Computed values

rev-vdW-DF2 on r²SCAN+rVV10 geometries gives one HF molecule in amorphous carbon-doped silicon oxide (SiCOH) with a methyl/Si molar ratio of unity (represented by Si22C22O33H66) (at one cell's bottleneck, centred 1.2 Å from the nearest atom of the undisturbed glass, closest contact H to O 1.58 Å) (remark: not checked against measurements; the glass is a bond-switching model; one of the path's saddles is unconfirmed, so the barrier may be too low; a lower path may be missing) a permeation activation energy EP (maximum along the most favorable pathway through the glass, measured from the free gas) of -0.12 eV and an ETS − E_min for diffusion (TS: highest point of the easiest path through the glass, min: lowest-energy site) of 0.39 eV.

r²SCAN+rVV10 predicts that the reaction Mo(PhEt)2 → C16H19Mo* + H* (by C-H scission; Mo(PhEt)2 = bis(ethylbenzene)molybdenum) at a full inhibitor layer of butylphosphonic acid (bound by BuPO3H2 → PC4H10O3* + ½ H2; 5.4 per nm²), less one molecule per cell, on bare W(110) slab (1.48 nm² cell) (remark: an unconfirmed saddle; the reference layer relaxed to a lower form) has a length of the reacting C–H bond in the transition-state structure of 1.69 angstrom, a length of the reacting H–W bond in the transition-state structure of 2.10 angstrom and a length of the reacting C–W bond in the transition-state structure of 2.66 angstrom.

r²SCAN predicts that an O atom (bonded to 2 Ga and 2 Zn; 3.89 Å from the defect) at interstitial H (charge -1; as a hydroxyl; nearest metals Zn at 2.4 Å, Ga at 2.4 Å, Zn at 2.4 Å, Zn at 2.7 Å and Zn at 2.7 Å) in amorphous GaZnO_x (Ga/Zn = 1/2) (remark: not checked against measurements; a learned potential made the glass; metals trap two of the electrons, and in HSE06 such forms are almost never as stable as charge +1; without the cell's charged background, about 0.2 eV higher per unit of positive charge; with the core hole its sign may differ) has an O 1s binding energy shift in the initial-state approximation, relative to the O mean in the pristine film of 0.86 eV and an initial-state O 1s core-level shift (CLS) from the same atom's binding energy in the pristine structure of 0.36 eV.

scalar-relativistic r²SCAN gives an isolated pair of neutral F and Mo atoms (lowest electronic state found, classical scattering by the repulsive part of the potential, by centre-of-mass energy) (remark: not checked against measurements) a momentum-transfer cross section at 100 eV of 2.69 Å², a momentum-transfer cross section at 300 eV of 1.64 Å², a momentum-transfer cross section at 1000 eV of 0.851 Å² and a momentum-transfer cross section at 3000 eV of 0.389 Å².

LAK on r²SCAN geometries gives an O atom (bonded to 1 In, 1 Ga and 1 Zn; 2.78 Å from the defect) at an O vacancy (charge 0; the missing O was bonded to 1 In, 2 Ga and 1 Zn; nearest metals Ga at 1.7 Å, Zn at 1.8 Å, In at 2.4 Å, Ga at 2.5 Å and Ga at 3.4 Å) in amorphous InGaZnO4 of low density (5.53 g/cm³) (remark: such values missed their lab check; a learned potential made the glass) an oxygen-17 quadrupolar coupling C_Q of 4.33 MHz.

B3LYP-D4/C-PCM gives aqueous Si(CH3)3-OSi(CH3)3 (before any attack on the bond shown by the dash) a length of the Si–O bond to the leaving group of 1.661 angstrom.

ωB97M-V//PBE0-D3(BJ) predicts that the gas-phase reaction Ti(NiPr2)4 → Ti(NHiPr)(NiPr2)3 + propene (remark: not checked against measurements) has a ΔH‡ (298 K), one step of 285.9 kJ/mol, a Gibbs free energy of activation at 298 K and 1 bar (one step) of 283 kJ/mol, a Gibbs free energy of activation at 500 K and 1 bar (one step) of 282 kJ/mol and a Gibbs free energy of activation at 700 K and 1 bar (one step) of 280 kJ/mol.

CCSD(T)//ωB97X-D3(BJ) predicts that the gas-phase DEA reaction As(O)H2 + e⁻ → AsH2⁻ + O (remark: not checked against measurements) has a thermochemical threshold at 0 K of 2.06 eV.

PBEsol ΔSCF on r²SCAN geometries gives B on Ga's site next to a vacancy of Ga in wurtzite GaN in P63mc (charge -3, atom: N with 1 B at 1.50 Å and 2 Ga at 1.90 Å, 1.5 Å from the defect) (remark: such values missed their lab check) a N 1s core-level shift (CLS) referenced to the ideal bulk crystal of -2.18 eV.

r²SCAN predicts that Zn/Si co-substituted wurtzite AlN with cation-site fractions of 25% Zn and 25% Si (stress-free, one quasi-random Al24Zn12Si12N48 cell) (remark: the same calculation in r2SCAN+rVV10 missed its lab check) has a kt2 (electromechanical coupling) of 3.0 %.

CCSD(T)//ωB97X-D3(BJ) gives the gas-phase DEA reaction C2H3Cl + e⁻ → C2H3⁻ + Cl (parent molecule: chloroethylene) (remark: not checked against measurements) a thermochemical threshold at 0 K of 3.32 eV.

RPBE gives Cl substituting for Ir at the metastable form of the coincidence interface of IrAl(110) with O-terminated α-quartz SiO2(0001) (one solute atom per 1.27 nm², matched at 10:6 surface cells, rotated by 0°, SiO2 strained by 1.4% and -0.6%) (remark: not checked against measurements; an idealized interface, with no sites tried inside the SiO2; the partner has distorted; the clean interface may be only metastable; the solute relaxes over 1 Å off that site) a ΔE_seg for the lowest-energy segregation site, bulk IrAl substitutional reference (negative = attractive) of -5.17 eV.